Computed values

Compound; Method; Remark; Relaxation volume per solute atom [Å³]; Attempt frequency ν_0 [THz]; Solute tracer diffusion activation energy [eV]; log10 impurity diffusivity [cm^2/s]
Sb in Ag at 290 °C and −0.2 GPa; VASP (PBE); positive pressure is hydrostatic tension; 7.69; 1.93; 1.25; -13.14
In in Ag at 400 °C and −0.5 GPa; VASP (PBE); positive pressure is hydrostatic tension; 4.04; 1.70; 1.44; -12.53
copper containing trace thallium at 400 °C under an applied −0.5 GPa; our DFT code (LDA); positive pressure is hydrostatic tension; 11.8; 2.20; 1.76; -15.20
copper containing trace gold at 350 °C under an applied −0.9 GPa; our DFT code (LDA); positive pressure is hydrostatic tension; 6.80; 2.70; 2.15; -19.66